At the r2SCAN and r2SCAN+rVV10 level, BaSe2S [P-42_1m] (remark: signs depend on the cell's orientation) shows a lattice contribution to the linear electro-optic coefficient r41 of 0.56 pm/V and a lattice contribution to the linear electro-optic coefficient r63 of 0.07 pm/V. According to r2SCAN, BiCa4AsO [I4mm] (remark: signs depend on the cell's orientation) has a lattice contribution to the linear electro-optic coefficient r13 of 1.32 pm/V, a lattice contribution to the linear electro-optic coefficient r33 of 0.14 pm/V and a lattice contribution to the linear electro-optic coefficient r51 of 0.12 pm/V. At the r2SCAN and r2SCAN+rVV10 level, ordered InTe0.5S2.5 [P1] (remark: signs depend on the cell's orientation) shows a lattice contribution to the linear electro-optic coefficient r13 of 4.37 pm/V, a lattice contribution to the linear electro-optic coefficient r31 of 4.07 pm/V, a lattice contribution to the linear electro-optic coefficient r53 of 3.86 pm/V, a lattice contribution to the linear electro-optic coefficient r33 of -2.26 pm/V, a lattice contribution to the linear electro-optic coefficient r11 of 1.21 pm/V and a lattice contribution to the linear electro-optic coefficient r23 of 1.27 pm/V. According to r2SCAN, half-Heusler IrHfSb (remark: signs depend on the cell's orientation) has a lattice contribution to the linear electro-optic coefficient r41 of -1.30 pm/V. According to r2SCAN, BeCN2 [I-42d] (remark: signs depend on the cell's orientation) has a lattice contribution to the linear electro-optic coefficient r41 of -0.70 pm/V and a lattice contribution to the linear electro-optic coefficient r63 of -0.47 pm/V. At the r2SCAN level, CaGeSeO6 [P312] (remark: signs depend on the cell's orientation) shows a lattice contribution to the linear electro-optic coefficient r22 of -0.05 pm/V and a lattice contribution to the linear electro-optic coefficient r41 of -0.05 pm/V. According to r2SCAN, VZn2IO7 [Pc] (remark: signs depend on the cell's orientation) has a lattice contribution to the linear electro-optic coefficient r51 of -3.83 pm/V, a lattice contribution to the linear electro-optic coefficient r42 of -2.17 pm/V, a lattice contribution to the linear electro-optic coefficient r23 of -2.21 pm/V, a lattice contribution to the linear electro-optic coefficient r33 of -2.07 pm/V, a lattice contribution to the linear electro-optic coefficient r31 of -1.72 pm/V and a lattice contribution to the linear electro-optic coefficient r21 of 1.49 pm/V. At the r2SCAN level, half-Heusler RhScTe (remark: signs depend on the cell's orientation) shows a lattice contribution to the linear electro-optic coefficient r41 of -2.21 pm/V. According to r2SCAN, GaAl2N3 [Cc] (remark: signs depend on the cell's orientation) has a lattice contribution to the linear electro-optic coefficient r33 of -0.83 pm/V, a lattice contribution to the linear electro-optic coefficient r11 of 0.63 pm/V, a lattice contribution to the linear electro-optic coefficient r62 of -0.61 pm/V, a lattice contribution to the linear electro-optic coefficient r21 of -0.61 pm/V, a lattice contribution to the linear electro-optic coefficient r13 of 0.45 pm/V and a lattice contribution to the linear electro-optic coefficient r23 of 0.44 pm/V. At the r2SCAN and r2SCAN+rVV10 level, AuPS2 [Pm] (remark: signs depend on the cell's orientation) shows a lattice contribution to the linear electro-optic coefficient r42 of -3.59 pm/V, a lattice contribution to the linear electro-optic coefficient r31 of -0.37 pm/V, a lattice contribution to the linear electro-optic coefficient r53 of -0.03 pm/V, a lattice contribution to the linear electro-optic coefficient r11 of 0.31 pm/V, a lattice contribution to the linear electro-optic coefficient r23 of -0.14 pm/V and a lattice contribution to the linear electro-optic coefficient r62 of -0.33 pm/V. According to r2SCAN, PdBaTeO6 [P312] (remark: signs depend on the cell's orientation) has a lattice contribution to the linear electro-optic coefficient r22 of 0.66 pm/V and a lattice contribution to the linear electro-optic coefficient r41 of -0.41 pm/V. According to r2SCAN, AgBaP3O9 [P2_12_12_1] (remark: signs depend on the cell's orientation) has a lattice contribution to the linear electro-optic coefficient r41 of -0.05 pm/V, a lattice contribution to the linear electro-optic coefficient r52 of -0.02 pm/V and a lattice contribution to the linear electro-optic coefficient r63 of 0.04 pm/V. At the r2SCAN level, macedonite (lead(II) titanate) (remark: signs depend on the cell's orientation) shows a lattice contribution to the linear electro-optic coefficient r51 of 13.2 pm/V, a lattice contribution to the linear electro-optic coefficient r13 of 5.74 pm/V and a lattice contribution to the linear electro-optic coefficient r33 of 3.08 pm/V. According to r2SCAN, germanium(IV) oxide [C2] (remark: signs depend on the cell's orientation) has a lattice contribution to the linear electro-optic coefficient r43 of -0.45 pm/V, a lattice contribution to the linear electro-optic coefficient r32 of -0.34 pm/V, a lattice contribution to the linear electro-optic coefficient r22 of 0.33 pm/V, a lattice contribution to the linear electro-optic coefficient r61 of 0.43 pm/V, a lattice contribution to the linear electro-optic coefficient r41 of 0.21 pm/V and a lattice contribution to the linear electro-optic coefficient r12 of 0.11 pm/V. According to r2SCAN and r2SCAN+rVV10, CuBe2GaTe4 [I-42m] (remark: signs depend on the cell's orientation) has a lattice contribution to the linear electro-optic coefficient r63 of -0.08 pm/V and a lattice contribution to the linear electro-optic coefficient r41 of 0.02 pm/V. At the r2SCAN level, potassium strontium fluorocarbonate [P-6m2] (remark: signs depend on the cell's orientation) shows a lattice contribution to the linear electro-optic coefficient r22 of -3.49 pm/V. According to r2SCAN, Ti2Zn3O7 [Cmc2_1] (remark: signs depend on the cell's orientation) has a lattice contribution to the linear electro-optic coefficient r33 of 36.6 pm/V, a lattice contribution to the linear electro-optic coefficient r42 of 20.1 pm/V, a lattice contribution to the linear electro-optic coefficient r23 of 19.1 pm/V, a lattice contribution to the linear electro-optic coefficient r13 of 10.5 pm/V and a lattice contribution to the linear electro-optic coefficient r51 of 6.04 pm/V. According to r2SCAN, lithium aluminum diselenide [Pna2_1] (remark: signs depend on the cell's orientation) has a lattice contribution to the linear electro-optic coefficient r42 of -0.24 pm/V, a lattice contribution to the linear electro-optic coefficient r51 of -0.31 pm/V, a lattice contribution to the linear electro-optic coefficient r23 of -0.28 pm/V, a lattice contribution to the linear electro-optic coefficient r13 of -0.34 pm/V and a lattice contribution to the linear electro-optic coefficient r33 of 0.91 pm/V. According to r2SCAN, VNaO2F2 [P2_1] (remark: signs depend on the cell's orientation) has a lattice contribution to the linear electro-optic coefficient r22 of 56.0 pm/V, a lattice contribution to the linear electro-optic coefficient r12 of 4.88 pm/V, a lattice contribution to the linear electro-optic coefficient r61 of 1.35 pm/V, a lattice contribution to the linear electro-optic coefficient r52 of -1.47 pm/V, a lattice contribution to the linear electro-optic coefficient r32 of 1.73 pm/V and a lattice contribution to the linear electro-optic coefficient r43 of -0.91 pm/V. According to r2SCAN and r2SCAN+rVV10, BeZn3Te4 [I-42m] (remark: signs depend on the cell's orientation) has a lattice contribution to the linear electro-optic coefficient r63 of 0.08 pm/V and a lattice contribution to the linear electro-optic coefficient r41 of 0.04 pm/V. According to r2SCAN, AgZnGaS3 [Cm] (remark: signs depend on the cell's orientation) has a lattice contribution to the linear electro-optic coefficient r11 of 1.35 pm/V, a lattice contribution to the linear electro-optic coefficient r33 of -0.28 pm/V, a lattice contribution to the linear electro-optic coefficient r31 of -0.60 pm/V, a lattice contribution to the linear electro-optic coefficient r53 of -0.50 pm/V, a lattice contribution to the linear electro-optic coefficient r51 of -0.41 pm/V and a lattice contribution to the linear electro-optic coefficient r13 of -0.22 pm/V. At the r2SCAN and r2SCAN+rVV10 level, strontium oxide chloride [P6_3mc] (remark: signs depend on the cell's orientation) shows a lattice contribution to the linear electro-optic coefficient r51 of -0.43 pm/V, a lattice contribution to the linear electro-optic coefficient r33 of -0.23 pm/V and a lattice contribution to the linear electro-optic coefficient r13 of -0.19 pm/V. At the r2SCAN level, alpha-lithamide (remark: signs depend on the cell's orientation) shows a lattice contribution to the linear electro-optic coefficient r63 of 0.59 pm/V, a lattice contribution to the linear electro-optic coefficient r41 of 0.16 pm/V, a lattice contribution to the linear electro-optic coefficient r51 of -0.17 pm/V and a lattice contribution to the linear electro-optic coefficient r13 of 0.32 pm/V. According to r2SCAN and r2SCAN+rVV10, C12H6N4O2Zn [Pc] (remark: signs depend on the cell's orientation) has a lattice contribution to the linear electro-optic coefficient r21 of 0.50 pm/V, a lattice contribution to the linear electro-optic coefficient r42 of -0.31 pm/V, a lattice contribution to the linear electro-optic coefficient r11 of -0.44 pm/V, a lattice contribution to the linear electro-optic coefficient r62 of 0.02 pm/V, a lattice contribution to the linear electro-optic coefficient r23 of 0.10 pm/V and a lattice contribution to the linear electro-optic coefficient r31 of 0.20 pm/V. According to r2SCAN, NbMgLaCaO6 [Cm] (remark: signs depend on the cell's orientation) has a lattice contribution to the linear electro-optic coefficient r62 of -8.51 pm/V, a lattice contribution to the linear electro-optic coefficient r42 of -3.57 pm/V, a lattice contribution to the linear electro-optic coefficient r21 of -2.55 pm/V, a lattice contribution to the linear electro-optic coefficient r33 of 2.64 pm/V, a lattice contribution to the linear electro-optic coefficient r23 of -2.57 pm/V and a lattice contribution to the linear electro-optic coefficient r51 of -2.40 pm/V. According to r2SCAN and r2SCAN+rVV10, Zn2TeSe [I-42d] (remark: signs depend on the cell's orientation) has a lattice contribution to the linear electro-optic coefficient r63 of 0.15 pm/V and a lattice contribution to the linear electro-optic coefficient r41 of 0.16 pm/V. At the r2SCAN and r2SCAN+rVV10 level, ordered MgTe0.8S0.2 [P3m1] (remark: signs depend on the cell's orientation) shows a lattice contribution to the linear electro-optic coefficient r33 of -1.92 pm/V, a lattice contribution to the linear electro-optic coefficient r13 of 0.10 pm/V, a lattice contribution to the linear electro-optic coefficient r51 of 0.31 pm/V and a lattice contribution to the linear electro-optic coefficient r22 of 0.02 pm/V. According to r2SCAN, Ho3TaO7 [C2221] (remark: signs depend on the cell's orientation) has a lattice contribution to the linear electro-optic coefficient r41 of 0.67 pm/V, a lattice contribution to the linear electro-optic coefficient r63 of -0.56 pm/V and a lattice contribution to the linear electro-optic coefficient r52 of 0.02 pm/V. According to r2SCAN, ZnCdSeS [P3m1] (remark: signs depend on the cell's orientation) has a lattice contribution to the linear electro-optic coefficient r33 of 0.75 pm/V, a lattice contribution to the linear electro-optic coefficient r51 of -0.41 pm/V, a lattice contribution to the linear electro-optic coefficient r13 of -0.30 pm/V and a lattice contribution to the linear electro-optic coefficient r22 of -0.21 pm/V. According to r2SCAN, HfMgBi2O6 [R3] (remark: signs depend on the cell's orientation) has a lattice contribution to the linear electro-optic coefficient r33 of 10.3 pm/V, a lattice contribution to the linear electro-optic coefficient r13 of 9.51 pm/V, a lattice contribution to the linear electro-optic coefficient r51 of 9.29 pm/V, a lattice contribution to the linear electro-optic coefficient r22 of 5.82 pm/V, a lattice contribution to the linear electro-optic coefficient r11 of 3.50 pm/V and a lattice contribution to the linear electro-optic coefficient r41 of 3.09 pm/V. At the r2SCAN level, CuCo4GaS8 [F-43m] (remark: signs depend on the cell's orientation) shows a lattice contribution to the linear electro-optic coefficient r41 of -0.13 pm/V. According to r2SCAN and r2SCAN+rVV10, Bi2Se2S [R3m] (remark: signs depend on the cell's orientation) has a lattice contribution to the linear electro-optic coefficient r33 of -2.45 pm/V, a lattice contribution to the linear electro-optic coefficient r51 of -0.52 pm/V, a lattice contribution to the linear electro-optic coefficient r13 of 0.23 pm/V and a lattice contribution to the linear electro-optic coefficient r22 of 1.26 pm/V.